Computed values

Within HSE06, rubidium thallium lead fluoride (RbTlPbF6) (P312, No. 149) is found to have a theoretical least direct gap of 4.67 eV, a theoretical band gap with spin-orbit coupling of 4.57 eV and a theoretical least direct gap with spin-orbit coupling of 4.57 eV.
Within HSE06, C12H32Cl2MgN4O6 (P-1, No. 2) is found to have a theoretical least direct gap of 5.93 eV and a theoretical band gap with spin-orbit coupling of 5.90 eV.
lithium neptunium sulfide (Li3NpS4) (P2/c, No. 13) was studied in HSE06, where its theoretical least direct gap equals 1.20 eV.
nickel cobalt bromide (Ni2CoBr6) (C2/m, No. 12) was studied in HSE06, where its theoretical least direct gap equals 3.48 eV.
CuC8H16S4I (I4, No. 79) was studied in HSE06, where its theoretical least direct gap equals 3.97 eV, its theoretical band gap with spin-orbit coupling equals 3.90 eV and its theoretical least direct gap with spin-orbit coupling equals 3.96 eV.
Within HSE06, Ti3Bi6TeO18 (P1, No. 1) is found to have a theoretical least direct gap of 3.75 eV, a theoretical band gap with spin-orbit coupling of 3.63 eV and a theoretical least direct gap with spin-orbit coupling of 3.70 eV.
Within HSE06, Sm2Te4O11 (C2/c, No. 15) (remark: 4f levels left out) is found to have a theoretical least direct gap of 4.79 eV, a theoretical band gap with spin-orbit coupling of 4.61 eV and a theoretical least direct gap with spin-orbit coupling of 4.76 eV.
Within HSE06, BiSbS3 (C2/m, No. 12) is found to have a theoretical least direct gap of 1.43 eV, a theoretical band gap with spin-orbit coupling of 1.10 eV and a theoretical least direct gap with spin-orbit coupling of 1.16 eV.
Cs2PdBr2F2 (Pmm2) was studied in r²SCAN+rVV10, where its theoretical least direct gap equals 1.76 eV.
Within HSE06, Cr2GaYSr2O7 (Ima2, No. 46) is found to have a theoretical least direct gap of 2.77 eV.
sodium indium tin bromide (NaInSn2Br6) (P1, No. 1) was studied in HSE06, where its theoretical least direct gap equals 3.25 eV, its theoretical band gap with spin-orbit coupling equals 3.09 eV and its theoretical least direct gap with spin-orbit coupling equals 3.20 eV.
PZT 60/40 (Pb5Zr3Ti2O15) (Cmm2, No. 35) was studied in GW (G0W0@r²SCAN), where its theoretical least direct gap equals 4.27 eV, its quasiparticle weight at valence top equals 0.77, its quasiparticle weight at conduction bottom equals 0.83, its theoretical band gap with spin-orbit coupling equals 3.63 eV and its theoretical least direct gap with spin-orbit coupling equals 4.20 eV.
Ag3AsSe4 (Pmn21, No. 31) was studied in HSE06, where its theoretical least direct gap equals 0.97 eV and its theoretical band gap with spin-orbit coupling equals 0.92 eV.
rubidium iron chromium oxide (RbFeCr2O8) (Pnma, No. 62) was studied in HSE06, where its theoretical least direct gap equals 3.39 eV.
Within HSE06, AcBr2F (R3m, No. 160) is found to have a theoretical least direct gap of 5.55 eV, a theoretical band gap with spin-orbit coupling of 5.20 eV and a theoretical least direct gap with spin-orbit coupling of 5.42 eV.
barium cobalt fluoride (Ba2CoF6) (P-1, No. 2) was studied in HSE06, where its theoretical least direct gap equals 5.06 eV.
lithium terbium yttrium sulfide (Li3TbY2S6) (C2/m, No. 12) was studied in HSE06 (remark: 4f levels left out), where its theoretical least direct gap equals 3.38 eV.
Within HSE06, KNaV4O9·2H2O (C2/c, No. 15) is found to have a theoretical least direct gap of 3.81 eV.
Within HSE06, SrGdCrO4 (I4mm) is found to have a theoretical least direct gap of 4.28 eV.
lanthanum hafnium selenide (La2HfSe5) (Pnma, No. 62) was studied in HSE06, where its theoretical least direct gap equals 1.42 eV, its theoretical band gap with spin-orbit coupling equals 1.31 eV and its theoretical least direct gap with spin-orbit coupling equals 1.31 eV.
Within HSE06, Mg7Sn2Bi2 intermetallic (Cmmm, No. 65) is found to have a theoretical least direct gap of 0.18 eV and a theoretical band gap with spin-orbit coupling of 0.00 eV.
Within HSE06, C4H10N4Na2O7 (P-1, No. 2) is found to have a theoretical least direct gap of 4.35 eV and a theoretical band gap with spin-orbit coupling of 4.35 eV.
tetragonal silver gallium disulfide was studied in GW (G0W0@r²SCAN), where its theoretical least direct gap equals 2.36 eV, its quasiparticle weight at valence top equals 0.76, its quasiparticle weight at conduction bottom equals 0.80, its theoretical band gap with spin-orbit coupling equals 2.35 eV and its theoretical least direct gap with spin-orbit coupling equals 2.35 eV. In experiments on it, the band gap is 2.64 eV (300 K, direct, absorption) and the band gap is 2.7 eV (chalcopyrite, 298 K).
Within HSE06, Ca2ZnSb2 (Cmc21) is found to have a theoretical least direct gap of 1.00 eV, a theoretical band gap with spin-orbit coupling of 0.49 eV and a theoretical least direct gap with spin-orbit coupling of 0.82 eV.